Formula & Symmetry & Case & Functional & Remark & Result \\
\hline
ZrO$_{2}$ glass & - & one Kr atom, TS geometry at one supercell's bottleneck, ringed by 5 Zr and 5 O atoms and centred 1.78 Å from the nearest atom of the empty host, with a closest Kr–O contact of 2.50 Å & r2SCAN+rVV10 & a learned potential made the glass; bonds of the glass change; a lower path may be missing & harmonic vibrational frequency of the guest's highest mode with the glass atoms frozen 230 cm-1; guest harm. vib. freq. (2nd highest, glass fixed) 170 cm-1 \\
α-quartz SiO$_{2}$ & - & point defect Pt$_{i}$, charge 0, atom: O with 2 Si at 1.67 to 1.68 Å and 1 Pt at 2.07 Å, 2.1 Å from the defect & r2SCAN & - & net Bader charge on O in the ground state -1.53 e; Bader charge difference Δq of O (defective minus pristine crystal) 0.09 e \\
amorphous InGaZnO4 & - & O atom (bonded to 2 In and 1 Ga at 1.82 to 2.15 Å), defect-free, quenched sample 4 & HSE06 on r2SCAN geometries & such values missed their lab check; a learned potential made the glass & NQCC C_Q for ¹⁷O 5.24 MHz \\
Mo & Im-3m & Ru on Mo's site at the 1/2⟨111⟩ edge dislocation, Burgers vector 1/2⟨111⟩, line along ⟨112⟩, glide plane (110), one defect per 7.7 Å of line & RPBE on PBEsol geometries & the same calculation in r2SCAN missed its lab check in other metals & defect–dislocation binding energy, positive for attraction 0.86 eV \\
Ir & Fm$\bar{3}$m & Co replacing Ir at the peak of the γ-surface path for a 1/6[11$\bar{2}$] displacement on (111) & r2SCAN & - & net atomic charge of Co from Bader analysis, site nearest the fault plane 0.59 e; nearest-neighbour distance of Co at the site closest to the fault plane 2.67 Å; Bader charge on Co in the bulk-like region far from the fault 0.62 e; d$_{NN}$(Co) far from the fault 2.699 Å; V$_{rel}$ (far from the fault) -2.4 Å3 \\
gaseous CF2ICF2I⁻ & - & doublet, in loosely held pieces, anion of: tetrafluoro-1,2-diiodoethane & ωB97X-D3(BJ) & - & Hirshfeld charge per I atom -0.44 e; Hirshfeld charge per C atom 0.06 e; Hirshfeld charge per F atom -0.06 e; Hirshfeld spin population ρ$_{spin}$ of each I 0.50; Hirshfeld spin population ρ$_{spin}$ of each C 0.00; Hirshfeld spin population ρ$_{spin}$ of each F 0.00 \\
polar orthorhombic (Pca21) HfO2 with Zr on 75% of the cation sites & - & stress-free, one quasi-random Zr24Hf8O64 cell & HSE06 & not checked against measurements & B$_{VRH}$ 213 GPa; Hill shear modulus, G$_{H}$ 112 GPa \\
aminated m-HfO$_{2}$(001) with 3.8 bridging NH$_{2}$ and 3.8 bridging OH per nm² & - & etch step *Hf + *OH + HF(g) + H2O(g) → *Hf-F + H2O(g) + H2O(g) (HF turning OH into H2O, with H2O as the proton's relay), A = 1.06 nm² per surface cell & r2SCAN+rVV10 & the surface is metastable, as it has a lower form & q$_{TS}$(F) of the reacting atom (Bader) -0.78 e \\
the Σ3 (55-7)/(-1-13)[1-10] asymmetric tilt grain boundary in fcc Ag & - & - & RPBE & the same calculation in r2SCAN missed its lab check; may depend on the cell's size & grain boundary energy per unit area 0.298 J m⁻² \\
β-Si3N4(0001) with 6.0 NH2 and 6.0 NH per nm² & - & C atom (bonded to O and 2 C, and to N of the surface) of intact adsorbed hexafluoroacetylacetone (enol), coverage 0.67 per nm² & PBEsol ΔSCF on r2SCAN+rVV10 geometries & its lab check passed, but had no case like this; at best metastable, as a reacted form is lower & BE(C 1s) relative to E$_{vac}$ of the surface prior to adsorption (single-line experimental calibration) 291.94 eV \\
amorphous Al2O3 with 7.2 OH per nm² & - & Mo(CO)6 adsorbed on a full inhibitor layer of hexafluoroacetylacetone (enol) (bound by Hhfac + OH* → C5HO2F6* + H2O; 2.7 per nm²), 1.11 nm² cell, gas at 10 Pa & transition-state theory on HSE06-D3(BJ)//r2SCAN+rVV10 & not checked against measurements; one patch of a glass that a learned potential made; the slab has a lower form; with estimated vibrations & log10(θ) at adsorption-desorption equilibrium for the intact molecule, 250 °C, reactions ignored -9.1 \\
TiI3 adsorbed on the N/Ti termination of TiN(100) & - & - & optB88-vdW//rev-vdW-DF2 & the same calculation in rev-vdW-DF2 missed its lab check on binding energies & ΔG of adsorption at 200 °C and a pressure of 10 Pa, harmonic adsorbate model -2.19 eV; ΔG of adsorption at 300 °C and a pressure of 10 Pa, harmonic adsorbate model -1.90 eV; ΔG of adsorption at 400 °C and a pressure of 10 Pa, harmonic adsorbate model -1.61 eV \\
partially I-substituted Si(111):H (one H per top Si atom, 2.6 H nm⁻² exchanged for I) & - & A = 1.15 nm² per surface cell & r2SCAN+rVV10 & this method missed its lab check on level shifts & E$_{VBM}$ − E$_{vac}$ of the slab -5.32 eV; vacuum-aligned CBM energy of the slab -4.03 eV \\
3C-SiC (F-43m) with Te on 1.56% of the C sites (7.6×10²⁰ cm⁻³) & - & periodic array of neutral dopants, at the undoped r2SCAN lattice, no spin-orbit coupling & TASK on r2SCAN geometries & not checked against measurements & v$_{doped}$/v$_{undoped}$ (band velocity at the Fermi surface, supercell folding corrected) 1; unfolded-band spectral weight at k$_{F}$ 70 %; relative Te weight in the band's Fermi-surface states 3.8 %; pre-doping band weight on the replaced atom at E$_{F}$ 0.4 % \\
gas-phase negative ion formation via e⁻ + CF$_{3}$OO → CF$_{3}$O + O⁻ & - & parent molecule: trifluoromethylperoxyl radical & ωB97M-V//ωB97X-D3(BJ) & not checked against measurements & 0 K thermochemical limit for the reaction 1.18 eV \\
adlayer of dmap on Al-terminated θ-CuAl2(001) & - & 1.83 nm² cell, dmap: 1-dimethylamino-2-propoxide & r2SCAN+rVV10//rev-vdW-DF2 & not checked against measurements; lies above a mixture of thinner and denser layers in rev-vdW-DF2 & coverage-dependent average formation energy per adsorbate, θ = 3.3 nm⁻², relative to CH$_{4}$, H$_{2}$O, NH$_{3}$ and H$_{2}$ in the gas phase 3.32 eV \\